{"compound": "La2Mo3O12 (lanthanum(III) molybdate)", "space_group": "C2/c", "method": "r²SCAN", "high-frequency dielectric constant": 3.83, "lattice contribution to the permittivity ε_latt": 8.18, "index of refraction": 1.96, "optical anisotropy Δn": 0.015, "below-bandgap Fresnel reflectance": 0.105, "optical polarizability [Å³ per formula unit]": 29.9}
{"compound": "O4 Ta1 V1", "space_group": "C2/m", "method": "r²SCAN+U", "constant-volume specific heat capacity at 298 K [kJ/(kg K)]": 0.376}
{"compound": "AuBe5-type ZrNi5", "method": "r²SCAN", "Zr RMS displacement per axis at 0 K [angstrom]": 0.035, "Ni RMS displacement per axis at 0 K [angstrom]": 0.042}
{"compound": "MnP-type nickel germanide", "system": "at 600 K", "method": "r²SCAN", "remark": "metallic, and in good metals electrons carry most of the heat; by r2SCAN, their part is 67 W/(m K) at 300 K; the lattice part leaves out scattering by electrons, so may be too high", "a-axis lattice thermal conductivity [W m-1 K-1]": 4.1, "κL along b [W m-1 K-1]": 3.1, "κL along c [W m-1 K-1]": 3.2}
{"compound": "Ag3 Hf1 Na1 Se4", "space_group": "P-43m", "system": "at 300 K", "method": "r²SCAN+rVV10", "phonon frequency at 50% of cumulative κ_lat (grain size 100 nm) [1/cm]": 21, "phonon frequency at 90% of cumulative κ_lat (grain size 100 nm) [1/cm]": 79}
{"compound": "Cs2LiAsO4", "space_group": "Cmc21", "method": "r²SCAN", "average self-force constant of Cs [N/m]": 40, "average self-force constant of Li [N/m]": 72, "average self-force constant of As [N/m]": 786, "average self-force constant of O [N/m]": 225}
{"compound": "Ag3 P11", "space_group": "Cm", "method": "r²SCAN", "remark": "signs depend on the cell's orientation", "ionic Pockels coefficient r42 [pm/V]": -0.01, "ionic Pockels coefficient r23 [pm/V]": -0.20, "ionic Pockels coefficient r33 [pm/V]": 0.28, "ionic Pockels coefficient r62 [pm/V]": -0.06, "ionic Pockels coefficient r21 [pm/V]": -0.05, "ionic Pockels coefficient r11 [pm/V]": 0.09}
{"compound": "MgAlO(PO4)", "space_group": "P21/c", "method": "r²SCAN", "Mg RMS displacement per axis at 298 K [angstrom]": 0.079, "Al RMS displacement per axis at 298 K [angstrom]": 0.069, "P RMS displacement per axis at 298 K [angstrom]": 0.067, "O RMS displacement per axis at 298 K [angstrom]": 0.091}
{"compound": "Ba4 Cu2 O7", "space_group": "P21/c", "method": "r²SCAN", "Ba RMS displacement per axis at 0 K [angstrom]": 0.036, "Cu RMS displacement per axis at 0 K [angstrom]": 0.038, "O RMS displacement per axis at 0 K [angstrom]": 0.061}
{"compound": "O5 Pr2 S2 Ti2", "space_group": "I4/mmm", "method": "r²SCAN", "remark": "without LO-TO splitting", "highest Γ-point phonon frequency [1/cm]": 889}
{"compound": "SnNb2O6", "space_group": "C2/c", "system": "holes", "method": "HSE06 with spin–orbit coupling", "900 K Seebeck coefficient when doped to 1e+18 carriers per cubic centimeter [μV/K]": 670, "900 K Seebeck coefficient when doped to 1e+19 carriers per cubic centimeter [μV/K]": 472, "900 K Seebeck coefficient when doped to 1e+20 carriers per cubic centimeter [μV/K]": 276, "900 K Seebeck coefficient when doped to 1e+21 carriers per cubic centimeter [μV/K]": 99}
{"compound": "orthorhombic GeS2", "space_group": "Fdd2", "system": "at 600 K", "method": "r²SCAN+rVV10", "κL [W m-1 K-1]": 0.60, "isotopically pure lattice thermal conductivity [W m-1 K-1]": 0.60, "lattice thermal conductivity at a grain size of 100 nm [W m-1 K-1]": 0.55, "lattice thermal diffusivity [mm²/s]": 0.38, "ρc_v [MJ/(m³ K)]": 1.58, "anharmonic linewidth/frequency (heat-capacity-weighted, %)": 6.2}